DFT results

With r2SCAN ΔSCF on r2SCAN+rVV10 geometries, we obtain for an O atom (in C5H7O2; bonded to C, and to Al of the surface; O-C 1.41 Å, O-surface Al 1.76 Å) of reacted acetylacetone (enol) (split into C5H7O2 (on Al and N) and H (on N)) on bare AlN(10-10) (coverage 1.08 per nm²) (remark: its lab check passed, but had no case like this; other products may be lower) an O 1s core-level binding energy (CLBE, from the surface's pre-adsorption vacuum level, aligned to one measured peak) of 535.36 eV. Calculations on a surface Hf atom (bonded to 6 O, and to O of the adsorbate; 1.8 Å below the adsorbate-free surface's top heavy atom) beside intact adsorbed BuOH on hydroxylated (-111) surface of monoclinic HfO2 with 2.3 terminal and 2.3 bridging OH groups per nm² (coverage 0.76 per nm²) with PBEsol ΔSCF on r2SCAN+rVV10 geometries (remark: its lab check passed, but had no case like this; less sure for a transition metal in a compound) yield a Hf 4f7/2 core-level shift with respect to the substrate line of 0.14 eV. With PBE0-D3(BJ)//ωB97X-D3(BJ), we obtain for gaseous MoO(OEt)⁻ (triplet, anion of: ethoxooxomolybdenum) (remark: the singlet is spin-contaminated, so the true gap is probably about twice this) an E(singlet) − E(triplet) of 0.28 eV. Calculations on the dissociation of adsorbed CH2C into adsorbed CHC and H on Rh(211) with harmonic transition-state theory on r2SCAN+rVV10//rev-vdW-DF2 (remark: the same calculation in rev-vdW-DF2 missed its lab check on barriers; the slab's lower magnetic state isn't used) yield a 200 °C forward rate constant, log10(k/s⁻¹) of 11.0, a 300 °C forward rate constant, log10(k/s⁻¹) of 11.3, a 400 °C forward rate constant, log10(k/s⁻¹) of 11.5 and a log10 of the reverse rate constant in s⁻¹ at 300 °C, per site at unit coverages of 5.4. With rev-vdW-DF2, we obtain for pseudomorphic titanium on palladium (111) (remark: the same calculation in r2SCAN+rVV10 missed its lab check on wetting) a layer 1 addition energy per atom, relative to the equilibrium bulk metal (negative: wets) of -0.29 eV, a ΔEf (ML 2) per atom vs. unstrained bulk metal of -0.11 eV, a ΔEf (ML 3) per atom vs. unstrained bulk metal of 0.12 eV, a γ(1 ML/substrate) − γ(bare substrate), with μ_metal = E_bulk of -0.70 J/m², a binding energy per atom of the first monolayer relative to free atoms (positive = bound) of 5.67 eV and a ΔE_bury per atom (first ML beneath one substrate layer) of -1.21 eV. With LC-ωPBE-D3(BJ)/SMD//B3LYP-D4 with no outer waters and a literature proton hydration energy, we obtain for the aqueous-phase deprotonation reaction [Zn(H2O)6]²⁺ → [Zn(OH)(H2O)5]⁺ + H⁺ (remark: the same calculation in ωB97M-V/SMD missed its lab check; the method's mean absolute error on like measurements is 4.1 log units) a −log₁₀ Ka (T = 25 °C) of 10.7. Calculations on P42/nmc tetragonal ZrO2, Ga on 6.25% of cation sites, compensating O vacancies on 1.56% of O sites (clamped to the polar phase's (111) plane at -2% biaxial strain, in its own lowest orientation, one quasi-random Zr30Ga2O63 cell) with r2SCAN (remark: the same calculation in r2SCAN+rVV10 missed its lab check; the tetragonal cell is distorted, and is tetragonal only on average) yield a mean strain-clamped static permittivity, electronic plus ionic of 34.2, a static permittivity normal to the film at fixed strain, with its fourfold axis at about 55° to the film's normal of 38.5, an ε_min^S (static, smallest principal value) of 18.8, an intermediate principal low-frequency dielectric constant at constant strain, ionic plus electronic of 36.9 and a largest principal static εr at constant strain of 46.8. With r2SCAN, we obtain for an O atom (bonded to 5 Zn; 3.95 Å from the defect) at interstitial H (charge +1; as a hydroxyl; nearest metals Zn at 2.3 Å, Ga at 2.4 Å, Zn at 2.8 Å, In at 3.0 Å and Ga at 3.1 Å) in amorphous InGaZnO4 (remark: such values missed their lab check; a learned potential made the glass; the structure isn't a minimum in HSE06; includes a lasting rearrangement of the glass; the sign means little, as η is near 1) a ¹⁷O quadrupole coupling constant (C_Q) of 1.35 MHz and an electric-field-gradient (EFG) asymmetry η of 0.98.